NaPd3Si2 in Imm2 (r2SCAN structure, axes c < a < b) was studied in r2SCAN + Boltzmann transport with a constant mean free path (remark: not checked against measurements), where its transverse orbital magnetoresistance Δρ/ρ at Bλ = 100 T nm (averaged over three axes) equals 1.9 %, its transverse orbital magnetoresistance Δρ/ρ at Bλ = 1000 T nm (averaged over three axes) equals 58 %, its longitudinal orbital magnetoresistance Δρ/ρ at Bℓ = 100 T nm, averaged over three axes equals 0.72 % and its longitudinal orbital magnetoresistance Δρ/ρ at Bℓ = 1000 T nm, averaged over three axes equals 13 %.
Within ωB97M-V//ωB97X-D3(BJ), dissociative ionization of gaseous SbCl3(NH3) by electron impact to give SbCl3 + NH3⁺ + 2 e⁻ (remark: not checked against measurements) is found to have a thermochemical reaction threshold ΔE(0 K) of 10.53 eV.